Calculated properties

gas-phase reaction cyclo[CH2CH2CHCHCHCHCHCH] → cyclo[CH2CHCHCHCHCHCHCH] + H
functional: r²SCAN-D4//PBE0-D3(BJ)
enthalpy of reaction at 298 K: 212.2 kJ mol⁻¹

protonolysis reaction BCl(OH)2(g) + H2O(g) → B(OH)3(g) + HCl(g)
functional: CCSD(T)//ωB97X-D3(BJ)
ΔH_rxn at 298 K: -43.8 kJ mol⁻¹

gas-phase proton-transfer ligand exchange between WOCl4 and CH3CH(CH3)OH forming WO(CH3CH(CH3)O)Cl3 + HCl
functional: CCSD(T)//ωB97X-D3(BJ)
remark: the same calculation in ωB97M-V missed its lab check on transition metals' reaction enthalpies
ΔH_rxn at 298 K: -46.5 kJ mol⁻¹

vapor-phase HI addition to CrO2Cl2 producing CrO(OH)Cl2I
functional: r²SCAN-D4//ωB97X-D3(BJ)
remark: not checked against measurements; hybrids probably favor this open-shell state too much
ΔH_rxn at 298 K: -2.5 kJ mol⁻¹

protonolysis reaction WBr4F(g) + HF(g) → WBr3F2(g) + HBr(g)
functional: ωB97M-V//ωB97X-D3(BJ)
remark: this method missed its lab check on transition metals' reaction enthalpies; strong spin-orbit coupling is left out
ΔH_rxn at 298 K: -21.2 kJ mol⁻¹
Gibbs free energy change for the reaction at 100 °C and 1 bar: -23.4 kJ mol⁻¹
Gibbs free energy change for the reaction at 200 °C and 1 bar: -24.2 kJ mol⁻¹
Gibbs free energy change for the reaction at 300 °C and 1 bar: -25.0 kJ mol⁻¹
Gibbs free energy change for the reaction at 400 °C and 1 bar: -25.8 kJ mol⁻¹

protonolysis reaction HfCl3F(g) + HF(g) → HfCl2F2(g) + HCl(g)
functional: PW6B95-D3(BJ)//ωB97X-D3(BJ)
remark: the same calculation in ωB97M-V missed its lab check on transition metals' reaction enthalpies
ΔH_rxn at 298 K: -20.9 kJ mol⁻¹

the gas-phase protolysis TiF4 + CH3C(O)OH → Ti(CH3C(O)O)F3 + HF
functional: CCSD(T)//ωB97X-D3(BJ)
remark: the same calculation in ωB97M-V missed its lab check on transition metals' reaction enthalpies
ΔH_rxn at 298 K: 10.7 kJ mol⁻¹

gas-phase reaction MoOCl4 + SiH3OSiOSiH3 → MoO(SiCl(OSiH3)2)Cl3, second reactant: a molecular model of a twofold Si, which is a silylene; surface modeled: silica
functional: r²SCAN-D4//ωB97X-D3(BJ)
remark: not checked against measurements
ΔH_rxn at 298 K: -212.7 kJ mol⁻¹

gas-phase protolysis Ir(acac)(CO)2 + (CH3)2NNH2 → Ir(CH3N(CH3)NH)(CO)2 + Hacac, Hacac: acetylacetone (enol), acac: acetylacetonate
functional: r²SCAN-D4//ωB97X-D3(BJ)
remark: the same calculation in ωB97M-V missed its lab check on transition metals' reaction enthalpies
ΔH_rxn at 298 K: 60.1 kJ mol⁻¹

oxidative addition reaction Pt(CH2CHCH2)2 + HCl → PtH(CH2CHCH2)2Cl in the gas phase
functional: CCSD(T)//ωB97X-D3(BJ)
remark: the same calculation in ωB97M-V missed its lab check on transition metals' reaction enthalpies; a species has a lower, rearranged form
ΔH_rxn at 298 K: 12.6 kJ mol⁻¹

gas-phase silylation MoHCp(CO)3 + SiH4 → MoH(SiH3)(CO)3 + CpH
functional: PBE0-D3(BJ)//ωB97X-D3(BJ)
remark: not checked against measurements; a species has a lower, rearranged form; an atom bridges the metal and another atom in the product
ΔH_rxn at 298 K: 240.6 kJ mol⁻¹

ligand-exchange reaction BCl3 + Si(CH3)3[N(CH3)2] → BCl2N(CH3)2 + SiCl(CH3)3 in the gas phase
functional: PBE0-D3(BJ)//ωB97X-D3(BJ)
remark: not checked against measurements
ΔH_rxn at 298 K: -124.6 kJ mol⁻¹

RuH(PF3)4 + H2 abstraction channel of the gas-phase H + RuH2(PF3)4 reaction
functional: PW6B95-D3(BJ)//ωB97X-D3(BJ)
remark: the same calculation in ωB97M-V missed its lab check on transition metals' reaction enthalpies
ΔH_rxn at 298 K: -119.8 kJ mol⁻¹

gas-phase formation of Nb(SiH3)(CH3)2Cl2 and SiH3CH3 from Nb(CH3)3Cl2 and Si2H6 by silylation
functional: CCSD(T)//ωB97X-D3(BJ)
remark: not checked against measurements
ΔH_rxn at 298 K: -17.5 kJ mol⁻¹

ligand-exchange pathway from MoO2(C2H5)Cl + Zn(C2H5)2 to MoO2(C2H5)2 + Zn(C2H5)Cl in the gas phase
functional: r²SCAN-D4//ωB97X-D3(BJ)
remark: not checked against measurements
ΔH_rxn at 298 K: -23.8 kJ mol⁻¹

the gas-phase oxidative addition Ru(Me-amd)2(CO) + CH3CH2I → Ru(Me-amd)2(C2H5)I(CO), Me-amd: N,N'-dimethylacetamidinate
functional: r²SCAN-D4//ωB97X-D3(BJ)
remark: the same calculation in ωB97M-V missed its lab check on transition metals' reaction enthalpies; the path may end in a higher isomer of the product
ΔH_rxn at 298 K: -68.2 kJ mol⁻¹